Simulation summary

r²SCAN+rVV10 gives Ba6TeSe4 [Cmcm] (at 300 K) (remark: metallic, and in good metals electrons carry most of the heat; the lattice part leaves out scattering by electrons, so may be too high) a lattice thermal conductivity (a) of 2.5 W/(m K), a lattice thermal conductivity (b) of 1.3 W/(m K) and a lattice thermal conductivity (c) of 0.90 W/(m K).
r2SCAN predicts that Zn2BaSi2O7 [Cmcm] (at 300 K) has a lattice thermal conductivity of 2.8 W/(m K), an isotopically pure lattice thermal conductivity of 2.8 W/(m K), a lattice thermal conductivity in 100 nm grains of 2.0 W/(m K), a lattice thermal diffusivity of 1.3 mm²/s, an isochoric heat capacity of 2.09 MJ/(m³ K) and a heat capacity weighted anharmonic linewidth percent of frequency of 2.3.
r²SCAN+rVV10 predicts that ordered Hf0.5Zr0.5S3 [Pm] (at 300 K) has a lattice thermal conductivity of 11 W/(m K), an isotopically pure lattice thermal conductivity of 11 W/(m K), a lattice thermal conductivity in 100 nm grains of 6.1 W/(m K), a lattice thermal diffusivity of 6.4 mm²/s, an isochoric heat capacity of 1.77 MJ/(m³ K) and a heat capacity weighted anharmonic linewidth percent of frequency of 1.2.
r²SCAN+rVV10 predicts that SrCaMgBi2 [Cmc21] (at 600 K) has a lattice thermal conductivity (a) of 1.1 W/(m K), a lattice thermal conductivity (b) of 0.68 W/(m K) and a lattice thermal conductivity (c) of 0.54 W/(m K).